Calculated properties

formula	symmetry	case	functional	remark	computed largest gap near E_F [eV]	computed highest occupied to lowest unoccupied eigenvalue gap [eV]	net spin magnetic moment per cell [Bohr magnetons]	largest local spin magnetic moment μ_spin [Bohr magnetons]
rubidium chromium hydride Rb₂CrH₅	No. 123	point defect Vac_Rb (q = 0), 32-atom supercell	revM11	not the ground state	4.310	0.000	11	3.053